Simulation summary

According to r²SCAN, Cd on Ga's site next to Si on Ga's site in wurtzite GaN (P63mc) (charge 0, C1 symmetry, local vibrational mode: the 2nd highest of 10 found about its light atoms, mainly a stretch of N-Si) (remark: the defect has a further local mode, which wasn't calculated; may lie within the host's longitudinal optical band) has an isotope shift of the harmonic wavenumber (³⁰Si in place of ²⁸Si at the defect's Si) of -4.5 cm-1 and an isotope shift of the harmonic wavenumber (¹⁵N in place of ¹⁴N at an N 1.78 Å from the defect's Si) of -16.3 cm-1.